First-principles data

## Ti2Si3Nb2C7 (No. 8), W_Nb (site 2 of 2), 1 out of 6
r2SCAN+SOC results
density of states within about 0.4 eV of the Fermi energy: 0.291 states/eV per atom

## Pd8ZnIn2, (110)-cut slab, ca. 12 Å thick, in the ordered crystal's own setting
DFT-HSE06 results
computed band gap Eg: 0.00 eV

## PbCdI4 (C2/m), sheet, 2 layers
rVV10 results
harmonic average of the effective mass of holes over crystal directions: 0.733 mₑ

## ordered GaSe0.5S0.5, Bi_Se in a sheet, 1 out of 8
DFT (LDA) results
remark: doubtful
total spin magnetic moment of the cell: 0.344 μ_B
largest single-site spin moment (m_max): 0.058 μ_B

## WPd4(10-11) slab (No. 166), t_film = 4.8 Å
DFT-HSE06 results
vacuum work function: 4.74 eV

## CsK2Au2(100) slab (No. 36), t_film = 10.3 Å
DFT-PBEsol results
density of states within about 0.2 eV of the Fermi energy: 0.494 states/eV per atom

## Ag3SF2(010) slab (No. 71), t_film = 7.3 Å
MS-B86bl results
vacuum work function: 4.83 eV

## CaNiCN, (100)-cut slab, about 9 Å thick, orientation given in the ordered crystal's axes, with lead in place of the outermost calcium
PBEsol+DMFT results
maximum PM-phase persistent d-shell moment: 0.011 μ_B
max. d-shell μ_inst: 0.782 μ_B
quasiparticle mass renormalization: 1.017